When ordered LaIn₀.₅Al₀.₅ [P4/mmm] is calculated with DFT-r2SCAN, the lowest optical phonon at the zone centre (negative if imaginary) is 78.32 cm⁻¹. We ran DFT-PBEsol on HfZrSi [P4/nmm] and found that its lowest optical phonon at the zone centre (negative if imaginary) is 96.01 cm⁻¹. We ran DFT-r2SCAN on LiCaCoH₆ [F4̄3m] (+2% isotropic strain within the (110) plane) and found that its lowest optical phonon at the zone centre (negative if imaginary) is 150.1 cm⁻¹, its mean electronic relative permittivity is 3.914 and its long-wavelength refractive index (mean over directions) is 1.978. We ran DFT-r2SCAN on ordered Hg₀.₈Zn₀.₂S [I4̄m2] (uniaxial [100] strain of -0.5%) and found that its lowest optical phonon at the zone centre (negative if imaginary) is 12.94 cm⁻¹.